DFT results

PBEsol ΔSCF on r²SCAN+rVV10 geometries run on amorphous HfO₂ bearing 6.7 OH groups per square nanometer, N atom (bonded to 2 H and C, and to Hf of the surface) of intact adsorbed BuNH2, coverage 0.84 × 10¹⁴ cm⁻² (remark: not checked against measurements; one small patch, and a learned potential made the glass) finished: core-level N 1s binding-energy shift (relative to N bonded to 2 H and C in gaseous BuNH2) = -0.34 eV